Within r2SCAN, the (100) surface plane of cesium antimonide Cs2Sb [#62] (film thickness 16.0 Å) is found to have an electron affinity of 1.08 eV.
The (010) surface of CsRbHOCl [Cm] (8.6 Å film) was studied in r2SCAN, where its electron affinity equals 0.53 eV.
Within HSE06, a (110) film of Cs2Ga2As2O (approximately 8 Å thick, indexed in the unit cell of the ordered structure) is found to have an electron affinity of 1.44 eV.
Within LDA, the (001) surface plane of magnesium indium bromide MgInBr3 [#62] (film thickness 15.1 Å) is found to have an electron affinity of 4.10 eV.
Within r2SCAN, the (10-10) surface of NaN3 [R-3m] (6.3 Å film) is found to have an electron affinity of 2.58 eV.
Cd3ZnS2Te2(11-20) surface [#156] (film thickness 4.3 Å) was studied in PBEsol+D3(BJ), where its electron affinity equals 3.29 eV.
The (110) surface plane of magnesium tantalum nitride Mg2TaN3 [#15] (film thickness 9.9 Å) was studied in PBEsol, where its electron affinity equals 2.48 eV.
A (0001) film of Mg-Bi compound Mg3Bi2 (thickness: approx. 14 Å) was studied in PBEsol, where its electron affinity equals 4.66 eV.
The (010) surface of CdZn3S3Te [Cm] (4.0 Å film) was studied in HSE06, where its electron affinity equals 2.88 eV.
The (100) surface plane of rubidium sodium lanthanum fluoride Rb2NaLaF6 [#87] (film thickness 6.3 Å) was studied in PBEsol, where its electron affinity equals 1.50 eV.
The (100) surface of MgCu2SiSe4 [I-42m] (11.3 Å film) was studied in GAM, where its electron affinity equals 4.41 eV.
Within r2SCAN, the (100) surface of MgCu2GeSe4 [I-42m] (5.7 Å film) is found to have an electron affinity of 3.56 eV.
Within r2SCAN, the (100) surface plane of cadmium mercury zinc selenide CdHg2Zn2Se5 [#119] (film thickness 6.3 Å) is found to have an electron affinity of 4.23 eV.
A (110) film of lithium calcium cobalt hydride LiCaCoH6 (thickness ~9 Å, F replacing the outermost H atoms) was studied in r2SCAN, where its electron affinity equals 3.15 eV.
The (101) surface plane of lithium yttrium fluoride LiYF4 [#88] (film thickness 9.3 Å) was studied in BEEF-vdW (remark: doubtful: the cell's symmetry or starting geometry may have kept it from a lower structure), where its electron affinity equals 2.20 eV.
Within r²SCAN+rVV10+SOC, the (110) surface plane of potassium lithium gallium arsenide K2LiGaAs2 [#64] (film thickness 14.4 Å) is found to have an electron affinity of 2.25 eV.
The (101) surface of BaBiS2F [P4/nmm] (11.8 Å film) was studied in vdW-DF3-opt1, where its electron affinity equals 4.01 eV.
The (010) surface plane of manganese titanium sulfide Mn2TiS4 [#8] (film thickness 6.4 Å) was studied in HSE06 (remark: doubtful), where its electron affinity equals 5.09 eV.
The (010) surface plane of strontium hafnium lead oxide Sr2HfPbO6 [#14] (film thickness 11.8 Å) was studied in TASK, where its electron affinity equals 3.31 eV.
Within HISS, Sr2AsI(11-20) surface [#166] (film thickness 18.2 Å) is found to have an electron affinity of 2.07 eV.
The (11-20) surface plane of sodium lithium strontium phosphide Na2Li2SrP2 [#166] (film thickness 8.8 Å) was studied in r2SCAN, where its electron affinity equals 2.28 eV.
A sheet of RhTeBr [#11] (layer count 1) was studied in LDA, where its electron affinity equals 5.47 eV.
The (11-20) surface plane of magnesium lanthanum copper phosphide MgLaCuP2 [#156] (film thickness 4.1 Å) was studied in PBEsol, where its electron affinity equals 2.67 eV.
A sheet of ordered GaSe0.5S0.5 [#8] (layer count 1) was studied in r²SCAN+D3(BJ) (remark: doubtful), where its electron affinity equals 3.50 eV.